{"compound": "α-cristobalite SiO2(101) surface with 4.9 single silanol groups per nm²", "system": "band of the O-H stretch of weakly hydrogen-bonded OH bonded to Si (the higher in wavenumber of 2 such; 2 modes per cell) at the reacting site before the step O-HfCl3* + glycol → O-HfCl2(OCH2CH2OH)* + HCl (earlier: HfCl4 binds at O-H and loses Cl as HCl), lateral cell size 1.6 nm²", "method": "rev-vdW-DF2", "remark": "not checked against measurements", "IR intensity per cell with the field normal to the surface [km/mol]": 77}